Computed values

Task: estimate the HSE06 result for CaV3O8 in C2/m.
Answer: volume per atom 13.4 A^3/atom

Task: estimate the r²SCAN+rVV10 result for RuSF2 in P2_1/c.
Answer: volume per atom 13.7 A^3/atom

Q: What does r2SCAN give for MnCoAs in F-43m?
A: The volume per atom is 14.2 A^3/atom.

Task: estimate the r²SCAN+rVV10 result for Zr3Bi5 in P6/mmm (no spin).
Answer: volume per atom 35.6 A^3/atom